compound	symmetry	functional	remark	formation energy from the elements [eV atom⁻¹]
Ca₃Zn₂Si₄ (calcium zinc silicide)	No. 12	DFT-LDA	doubtful: it includes the strain energy of another functional's geometry	-0.5
GeO₄Si₃Sr₁₂	No. 6	MACE-MPA-0 (machine-learned potential)	-	-1.4
Mn-Fe-Co-Ni compound Mn₃Fe₉CoNi₂	No. 8	r2SCAN meta-GGA	doubtful	0.1
TiCu5	F-43m	HSE06 hybrid DFT	-	0.0
Zr₂TaSe₆ (zirconium tantalum selenide)	No. 148	PET-OMat-S (machine-learned potential)	doubtful: it includes the strain energy of another functional's geometry	-1.1
Al₃As₆Ga₂In₃P₂	No. 8	DFT (PBEsol)	-	-0.3
YZrN₂ (yttrium zirconium nitride)	No. 166	mBEEF	doubtful: it includes the strain energy of another functional's geometry	-1.9
Sc₂SeSi	No. 63	r2SCAN meta-GGA	-	-1.4